First-principles data

## β-silicon nitride, Y atom occupying a Si lattice site (Y_Si), M_tot = 1 μ_B at q = -2, M_tot = 0 μ_B at q = -3, metastable state at q = -2
r2SCAN results
remark: one charge is never the lowest (negative U); such energies were too low in their lab check
vertical electron photoionization energy of the defect in charge state -3: 2.49 eV
vertical emission energy for radiative capture of a hole by the defect in charge state -3: 2.49 eV

## Ge (germanium), substitutional O dopant (O_Ge), total spin moment of 1 μB in the -1 charge state and 0 μB in the -2 charge state
r2SCAN results
remark: it has rearranged away from the named sites; such energies were too low in their lab check
vertical electron photoionization energy of the defect in charge state -2: 0.13 eV
vertical emission energy for radiative capture of a hole by the defect in charge state -2: 0.32 eV